First-principles data

Task: estimate the HSE result for a platinum-for-aluminum substitution (Pt_Al) in alpha-Al2O3 (space group R-3c) (minimum-energy configuration at every charge state) (remark: the supercell may bias an open shell's anisotropy; not checked against measurements).
Answer: (+1/0) charge transition level above the VBM at -1.5% hydrostatic volume change 4.165 eV, (+1/0) charge transition level above the VBM at +1.5% hydrostatic volume change 4.047 eV, Fermi level above EV at which the stable charge state changes between +1 and 0, with -2% biaxial strain in the (001) plane 4.169 eV, Fermi level above EV at which the stable charge state changes between +1 and 0, with +2% biaxial strain in the (001) plane 3.823 eV, CTL (+1/0) from the valence band edge at -1% strain, [100] uniaxial loading, most favourable orientation 4.083 eV and CTL (+1/0) from the valence band edge at +1% strain, [100] uniaxial loading, most favourable orientation 4.022 eV